According to G0W0@r²SCAN, α-ZrNI [Pmmn] (start: r²SCAN) has a minimum direct band gap Eg (G0W0 on r2SCAN) of 2.79 eV and a direct QP gap minus fundamental QP gap (G_0W_0 from r2SCAN) of 0.00 eV.
At the HSE06 level, Cs2AgScF6 [Fm-3m] shows a theoretical energy band gap of 5.72 eV.
Experiment gives ScN (Fm-3m) a formation enthalpy of -75 kcal/mol (298 K). At the r2SCAN level, rock-salt ScN [Fm-3m] (no spin) shows a formation energy from the elements of -2.18 eV atom⁻¹.
According to r²SCAN+U, monoclinic MnCrO3(OH) [#6] has a maximum atomic magnetic moment μ_max of 2.58 Bohr magnetons, a volume magnetization μ0M of 0.00 T and a min(E_non-FM) − EFM of -6 meV per magnetic atom.
At the r2SCAN level, tetragonal BaIr2Ge2 [#139] (NSP calculation) shows a modulus of rigidity (G) of 50 GPa and an E of 124 GPa.
At the PBE level, CuNbO3 [C2/m] shows a magnetization M of 0.00 Bohr magnetons per atom.
According to DD-r²SCANH with spin-orbit coupling, cubic Ba2CaUO6 [#225] has a DD-r²SCANH direct–fundamental gap difference Eg,dir − Eg of 0.01 eV.
At the r2SCAN level, monoclinic Ca(OH)2·H2O [#6] shows a formation energy from the elements of -1.62 eV atom⁻¹.
According to r2SCAN, rhombohedral Ba3Y4O9 [#155] has a modulus of rigidity (G) of 50 GPa and an E of 131 GPa.
According to HSE06, hexagonal KNa2Cu3Te3 [#187] has a theoretical min. direct gap of 1.72 eV.
According to r2SCAN, Li2Ni3Si [P63/mmc] has a volume per atom of 12.0 Å³ per atom.
At the r2SCAN level, tetragonal Ni9Si4B2 [#121] shows a theoretical density of 7.25 g/cm³, an energy relative to competing phases of -3 meV/atom, a cohesive energy per atom of 5.32 eV atom⁻¹ and a N(EF) of 0.33 per eV per atom.
At the PBE level, OsAsSe [P213] shows a formation energy from the elements of 0.02 eV atom⁻¹.
According to HSE06, monoclinic NaMoSi2O6 [#15] has a formation energy from the elements of -2.48 eV atom⁻¹.
At the r²SCAN+rVV10 level, monoclinic PbGeMo2S6 [#7] shows a formation energy from the elements of -0.76 eV atom⁻¹.
According to r2SCAN, cubic Tl6TaVS8 [#215] has a volume per atom of 28.2 Å³ per atom.
According to r2SCAN, orthorhombic Be3SiO5 [#36] has a formation energy from the elements of -2.97 eV atom⁻¹.
At the HSE06 level, cubic ordered Na0.5Li0.5BaF3 [#225] shows a theoretical energy band gap of 8.51 eV.
At the r2SCAN level, rhombohedral Fe3CoAs [#160] shows a theoretical density of 8.41 g/cm³, an energy relative to competing phases of 130 meV/atom, a cohesive energy per atom of 4.34 eV atom⁻¹ and a N(EF) of 0.52 per eV per atom.
At the r²SCAN+rVV10 level, Sc2ZrC2Cl2 [R-3m] shows a modulus of rigidity (G) of 42 GPa and an E of 104 GPa.
At the PBEsol level, trigonal TiVAs2 [#164] shows a volume per atom of 15.9 Å³ per atom.
Experiment gives V2O3 (R-3c) a formation enthalpy of -290 kcal/mol (298 K). At the r2SCAN level, V2O3 [C2/c] shows a formation energy from the elements of -2.67 eV atom⁻¹.
According to r2SCAN, rhombohedral LiMn2ReO6 [#146] has a volume per atom of 10.4 Å³ per atom.
At the r²SCAN+rVV10 level, LuAgOSe [R-3m] shows a magnetization M of 0.00 Bohr magnetons per atom.
According to r²SCAN+D4, triclinic AsN3S20Cl4 [#1] has a formation energy from the elements of -0.01 eV atom⁻¹.
At the r2SCAN level, tetragonal NaLi2GaP2 [#122] shows a clamped-ion permittivity ε∞ computed with the r2SCAN functional of 7.49.
According to r²SCAN+U, Rb2AgFeF6 [Fm-3m] has a theoretical density of 4.58 g/cm³ and an energy relative to competing phases of -18 meV/atom.
According to PBEsol+DMFT at 600 K, tetragonal Sr2CoO4 [#139] (double counting: following, kelvin: 600) has a magnetic-ion character at the poorer band edge in DMFT, set to 0 if gapless or if a wide band determines the gap of 0.0 %.
According to HSE06, on r²SCAN+rVV10's cells, Ga4B9N9Se4 [R-3m] has a HSE06 bandgap shift ΔEg for +1% in-plane strain of -271 meV.
According to r2SCAN, monoclinic Na3WN3 [#7] has a magnetization M of 0.00 Bohr magnetons per atom.
At the r2SCAN level, ArSi2O4 [F-43m] shows a theoretical energy band gap of 6.67 eV.
According to r²SCAN, harmonic, rhombohedral Ho2NiAl3 [#166] (element: Ni) has a 1D u_rms(Ni) at 298 K (r2SCAN) of 0.101 Å.